First-principles data

When La₈Pd₂Ag (#12) is calculated with DFT-r2SCAN, the volume per atom is 31.1 Å³ per atom.

When cubic scandium dodecaboride (P = 3 GPa) is calculated with DFT-r2SCAN, the cell length a is 7.371 angstrom, the density ρ is 2.897 g/cc, the nearest-neighbor distance averaged over all atoms is 1.763 angstrom, the minimum first-shell coordination distance d_min of Sc is 2.738 angstrom, the d_max from Sc to its first coordination shell is 2.738 angstrom and the change in cell volume is -1.296 %. In the lab, ScB12 (UB12 type, Fm-3m) at ambient pressure shows a = 7.422 Å (X-ray powder diffraction). In the lab, ScB12 (cubic, Fm-3m) at ambient pressure shows a density of 2.836 g/cm³ (X-ray density).

When Cd₃PbS₄ (#221) is calculated with DFT (LDA), the incompressibility is 81 GPa.

When C₈H₁₂N₄ (#2) is calculated with HSE06+D3, the CBM effective mass is 3.04 m_e.

We ran DFT-r2SCAN on RbPtO₆I (#149) and found that its cell length a is 5.193 angstrom, its unit-cell parameter c is 6.393 angstrom, its density ρ is 5.600 g/cc and its nearest-neighbor distance averaged over all atoms is 2.026 angstrom.

When MnTiH₆ (#166) is calculated with DFT-PBEsol, the density of states N(E) averaged over approximately EF ± 0.2 eV is 0.300 states/eV per atom, the spin polarization P close to the Fermi level is -41.59 % and the highest spin magnetic moment among all atomic sites is 1.509 μ_B.

We ran DFT-PBEsol on Pb₂Sn₂HgTe₅ (#1) and found that its density of states N(E) averaged over approximately EF ± 0.2 eV is 0.266 states/eV per atom.

When W3CrO12 (Cm) (at 15 GPa) is calculated with rev-vdW-DF2 (remark: doubtful), the CBM effective mass is 1.25 m_e.

When NpPd₂Si₂ (#139) is calculated with DFT-PBEsol (remark: not the ground state), the density of states N(E) averaged over approximately EF ± 0.2 eV is 1.830 states/eV per atom, the spin polarization P close to the Fermi level is 61.77 %, the Hill-averaged shear modulus GH is 53.40 GPa, the Young's modulus (Voigt–Reuss–Hill average) is 143.2 GPa, the second-order elastic constant C11 is 193.1 GPa and the second-order elastic constant C12 is 105.7 GPa.

We ran optB88-vdW on CsBaHgBi (#216) and found that its CBM effective mass is 0.17 m_e.

We ran BEEF-vdW on NaBe₄As₃ (#123) and found that its minimum optical phonon frequency ω_min at the Γ point (imaginary modes negative) is -194.8 cm^-1.

When thortveitite-type indium germanate (strained +4.5% in shear between [001] and [010]) is calculated with r²SCAN+D3(BJ), the strain energy Es is 5.356 meV atom⁻¹ and the shear component of the stress tensor is 2.949 GPa.